Within WC, Ag2AuTe2 (space group C2/m) is found to have a density of states within about 0.2 eV of the Fermi level of 0.292 states/eV per atom. Within DFT (LDA), VTiMoS6 (space group P3m1) (on the lattice of WTiMoS6) is found to have a density of states within about 0.2 eV of the Fermi level of 0.440 states/eV per atom, a spin polarisation near the Fermi level of -6.34 % and a largest spin moment on one atom of 0.148 μB. Sr2RhFeSi2 (space group P-4m2) was studied in SCAN, where its density of states within about 0.2 eV of the Fermi level equals 0.706 states/eV per atom. CdGa2Hf (space group P4/mmm) (with the lattice vectors of HfZnGa2) was studied in DFT (LDA), where its density of states within about 0.2 eV of the Fermi level equals 0.286 states/eV per atom and its mean Fermi velocity equals 8.255 10⁵ m/s. Within DFT-PBEsol, IrNbV4 (space group F-43m) (with the lattice vectors of NbV4Co) is found to have a density of states within about 0.2 eV of the Fermi level of 1.250 states/eV per atom. Within DFT-PBEsol, SnCdSe2 (space group P4/mmm) is found to have a density of states within about 0.2 eV of the Fermi level of 0.202 states/eV per atom and a mean Fermi velocity of 7.303 10⁵ m/s. Within DFT-HSE06, Cu2PbSe2Te (space group Imm2) is found to have a density of states within about 0.2 eV of the Fermi level of 0.281 states/eV per atom. Within DFT-r2SCAN, Nb5Pd (space group P4/mmm) is found to have a density of states within about 0.2 eV of the Fermi level of 1.014 states/eV per atom. Within DFT-PBEsol, Ga5N2PSb2 (space group R3m) is found to have a density of states within about 0.2 eV of the Fermi level of 0.182 states/eV per atom. Within DFT-PBEsol, As2PdU (space group P4/nmm) is found to have a density of states within about 0.2 eV of the Fermi level of 1.454 states/eV per atom, a spin polarisation near the Fermi level of 77.02 %, a shear modulus (Hill average) of 63.42 GPa, a Young's modulus (Hill average) of 164.1 GPa, an elastic constant C11 of 206.9 GPa and an elastic constant C12 of 127.6 GPa. PdSb3Sc2 (space group P-4m2) was studied in DFT-PBEsol (remark: doubtful), where its density of states within about 0.2 eV of the Fermi level equals 0.635 states/eV per atom. Within DFT-r2SCAN, CoCuAl (space group I4mm) (+1.5% uniaxial strain along [100]) is found to have a density of states within about 0.2 eV of the Fermi level of 0.425 states/eV per atom and a mean Fermi velocity of 4.414 10⁵ m/s.